Calculated properties

At the r²SCAN level, Ni7Ti6Zn16 (Fm-3m) shows a local magnetic moment on Ti of 0.74 Bohr magnetons. According to r²SCAN, Rh2Pt8Sn (C2/m) has a ħω_p of 3.72 eV, a Fermi velocity vF (rms) of 2.76 ×10⁵ m/s, a ρ0 × λ of 11.4 ×10⁻¹⁶ Ω m², a minimum unscreened plasma frequency of 3.36 eV, a maximum plasma energy ħω_p of 4.19 eV and a ρλ product along the best axis of 8.71 ×10⁻¹⁶ Ω m². According to r²SCAN, BaPdPtSn2 (P4/nmm) has a barium 5d density of states at the Fermi energy per eV per barium atom of 0.56, a palladium 4d density of states at the Fermi energy per eV per palladium atom of 0.27, a platinum 5d density of states at the Fermi energy per eV per platinum atom of 0.23, a tin 5s density of states at the Fermi energy per eV per tin atom of 0.044 and a tin 5p density of states at the Fermi energy per eV per tin atom of 0.60. At the HSE06 level, MoO(OH) (P21/m) shows a calculated direct gap Eg^dir of 2.91 eV. According to r²SCAN, CuNb2Sn (P4/mmm) has an electric field gradient Vzz at Nb of -5.94 ×10²¹ V/m², an electric field gradient asymmetry η at the niobium nucleus of 0.74, an abs(CQ) for Nb of 45.9 MHz, a highest Nb NQR frequency of 7.30 MHz, an electric field gradient Vzz at Cu of -4.96 ×10²¹ V/m² and an electric field gradient asymmetry η at the copper nucleus of 0.00. At the r2SCAN+rVV10 level, Br2FGeRb (P21/m) shows an average volume of rubidium atoms by Bader partitioning of 28.1 Å^3, an average volume of germanium atoms by Bader partitioning of 22.2 Å^3, an average volume of bromine atoms by Bader partitioning of 40.3 Å^3 and an average volume of fluorine atoms by Bader partitioning of 17.9 Å^3. According to r²SCAN, Ag15Ca2In2 (R-3m) has a CIE L* of 94, a CIE 1976 a* coordinate of -2, a b* (CIELAB color) of 7 and a CIELAB chroma C* of 8. At the r²SCAN level, Al2O5Sn (Cmcm) shows a hole effective mass along c of 1.6 mₑ, a hole effective mass along a of 3.8 mₑ and a hole effective mass along the b axis of 4.8 mₑ. According to r2SCAN+rVV10, Au2NSSr6 (P21/c) has a ΔHf of -0.95 eV atom⁻¹. At the r²SCAN level, Ga3Na8P6Rb (Pnma) shows a me* (DOS) of 2.2 mₑ, an effective density of states in the conduction band at 300 K of 8.5e+19 cm^-3, an energy offset of the second conduction band from the first of 0.00 eV, a hole eff. mass of 1.1 mₑ, a density-of-states mass md* for holes of 1.6 mₑ and a valence band effective density of states Nv at 300 K of 5e+19 cm^-3. According to r2SCAN + SOC, AsPS4 (P-1) has a r2SCAN+SOC band gap of 2.48 eV. According to r²SCAN, Li3BaMnN3 (R-3) has a VB1–VB2 splitting in the spin channel of the VBM of 0.05 eV.